| formula | space group | system | functional | remark | result |
|---|---|---|---|---|---|
| TiZrSe₄ | P2/m | [010] axis strained uniaxially by -3% | HSE06+D3(BJ) | - | DOS within ~0.2 eV of E_F 0.075 states/eV per atom; E(ε) − E(0) 8.048 meV per atom; uniaxial stress σ (positive in tension) -3.787 GPa |
| GaPtCa₂O₆ | R3̄ | - | r²SCAN | - | average volume per atom 11.3 Å3/atom |
| HgNaSbSe₄ | I4̄ | - | WC | - | calculated energy band gap 1.10 eV |
| IrTiGe | P6̄m2 | [0001] axis strained uniaxially by +1.5% | rVV10 | - | DOS within ~0.2 eV of E_F 0.732 states/eV per atom; Fermi velocity averaged over the Fermi surface 3.846 10⁵ m/s |
| CsNaS | P63/mmc | - | GGA-PBEsol | - | static refractive index n(0) averaged over directions 1.972; n_e − n_o 0.082 |
| Ga₂GeS | R3̄m | lattice fixed to that of Sc₂GeS | GGA-PBEsol | - | DOS within ~0.2 eV of E_F 0.449 states/eV per atom; Fermi velocity averaged over the Fermi surface 8.082 10⁵ m/s |
| RhRuHf₂ | Fm3̄m | - | r²SCAN | - | DOS within ~0.2 eV of E_F 0.735 states/eV per atom; G_H 52.61 GPa; aggregate Young's modulus Y (VRH) 145.2 GPa; c11 245.6 GPa; c12 180.6 GPa; c44 72.63 GPa |
| MgRuIrAl | F-43m | - | PET-OMat-S (machine-learned potential) | - | G_H 81.71 GPa; aggregate Young's modulus Y (VRH) 211.9 GPa; c11 251.5 GPa; c12 134.7 GPa; c44 102.3 GPa; ν_VRH 0.297 |
| Hg₂Cd₂Se₂STe | Pm | - | GGA-PBEsol | - | aggregate shear-wave velocity V_S 1.434 km s⁻¹; Debye characteristic temperature from elastic data 156.8 K |
| RhIr | Pmmn | - | LDA | doubtful | Fermi velocity averaged over the Fermi surface 4.732 10⁵ m/s |
| bismuth indate | Pnma | - | LDA | - | formation energy per atom -1.51 eV per atom |
| Au₅Er | F4̄3m | - | LDA | - | DOS within ~0.2 eV of E_F 3.321 states/eV per atom; spin polarisation in the vicinity of the Fermi level -87.69 %; maximum site-projected spin moment 2.392 μB |